{"formula": "Co", "sg": "P63/mmc, #194", "case": "(0001) cleavage with H occupying interstitial sites on the fracture plane, 1 H per primitive in-plane unit cell (planar density 19.12 × 10¹⁴ cm⁻²), electrically neutral cell, fracture plane between layers originally 1.98 Å apart", "xc": "GGA-PBEsol", "remark": "not checked against measurements", "change in the rigid work of separation per H atom (from the pure crystal's) [eV]": -0.48, "peak traction (in rigid separation) [GPa]": 30.6, "relative change in the peak traction (from the pure crystal's) [%]": -15.8}